| Compound | System | Method | Remark | NQCC C_Q for Ga-71 [MHz] |
|---|---|---|---|---|
| amorphous InGaZnO4 (a-InGaZnO4) | Ga atom (bonded to 5 O; 2.71 Å from the defect) at an O vacancy (charge +2; the missing O was bonded to 1 In, 1 Ga and 1 Zn; nearest metals Ga at 2.3 Å, In at 2.5 Å, Zn at 2.7 Å, Ga at 2.7 Å and Ga at 3.2 Å) | HSE06 on r²SCAN geometries | such values missed their lab check; a learned potential made the glass | 16.8 |